First-principles data

r²SCAN+U gives Ba5Ni3Ti2O15 (space group P-3m1) a formation enthalpy of -2.46 eV atom⁻¹.
BEEF-vdW predicts that Y$_{3}$PdAg$_{2}$In$_{3}$ (space group P$\bar{6}$2m, #189) has a formation enthalpy of -0.53 eV atom⁻¹.
PBE predicts that Ba$_{2}$AuGe (space group Pmma, #51) has a formation enthalpy of -0.64 eV atom⁻¹.
r2SCAN gives SrPd$_{6}$Sn (space group P4/mmm, #123) a formation enthalpy of -0.43 eV atom⁻¹.
r2SCAN gives LaThPbSb (space group P4/nmm) a formation enthalpy of -1.01 eV atom⁻¹.
optB86b-vdW predicts that Lu$_{2}$CCl$_{2}$ (space group R$\bar{3}$m, #166) has a formation enthalpy of -1.72 eV atom⁻¹.
r2SCAN predicts that Ni$_{12}$Ge$_{3}$Si$_{3}$C (space group Pm, #6) (spin-paired calculation) has a formation enthalpy of -0.23 eV atom⁻¹.
r²SCAN+rVV10 gives NaSbCl2F4 (space group P-1) a formation enthalpy of -2.22 eV atom⁻¹.
PBEsol predicts that TbNi2B6 (space group Cmmm, orthorhombic) has a formation enthalpy of -0.44 eV atom⁻¹.
r²SCAN+rVV10 gives BaInSiH (space group R$\bar{3}$m, #166) a formation enthalpy of -0.44 eV atom⁻¹.
r²SCAN+rVV10 predicts that ZrAgAu (space group Cmcm, #63) has a formation enthalpy of -0.37 eV atom⁻¹.
PBE predicts that Pt$_{2}$Be (space group I4/mcm, #140) has a formation enthalpy of -0.47 eV atom⁻¹.
r2SCAN predicts that MgPd$_{2}$Sn (space group P6$_{3}$/mmc, #194) has a formation enthalpy of -0.58 eV atom⁻¹.
r²SCAN+rVV10 predicts that antiperovskite Lu$_{3}$InN has a formation enthalpy of -1.19 eV atom⁻¹.
r²SCAN+rVV10 gives Li$_{2}$OsO$_{5}$ (space group C2, #5) a formation enthalpy of -1.45 eV atom⁻¹.
r²SCAN+rVV10 gives TlLaO$_{2}$ (space group P$\bar{3}$m1, #164) a formation enthalpy of -2.57 eV atom⁻¹.
r2SCAN predicts that Gd5Pt3 (space group P63/mcm) has a formation enthalpy of -0.98 eV atom⁻¹.
r2SCAN gives K$_{2}$SrBr$_{3}$Cl (space group Pmc2$_{1}$, #26) a formation enthalpy of -2.26 eV atom⁻¹.
r2SCAN gives NaLu$_{3}$O$_{5}$ (space group C2/m, #12) a formation enthalpy of -3.36 eV atom⁻¹.
Experiment gives CuBr (F-43m) a formation enthalpy of -104.6 kJ/mol, or -0.5421 eV/atom (298 K). r2SCAN gives zinc-blende CuBr a formation enthalpy of -0.33 eV atom⁻¹.
In experiments on Li2NH (cubic), the formation enthalpy is -221 kJ/mol (298 K). r²SCAN+rVV10 predicts that Li$_{2}$NH (space group Cmcm, #63) has a formation enthalpy of -0.60 eV atom⁻¹.
r²SCAN+rVV10 predicts that BaSrScAlPo$_{5}$ (space group Cmc2$_{1}$, #36) has a formation enthalpy of -1.21 eV atom⁻¹.
r²SCAN+rVV10 predicts that RbPbBr$_{3}$ (space group Cmcm, #63) has a formation enthalpy of -1.45 eV atom⁻¹.
r2SCAN predicts that CsRh2P2 (space group I4/mmm) has a formation enthalpy of -0.87 eV atom⁻¹.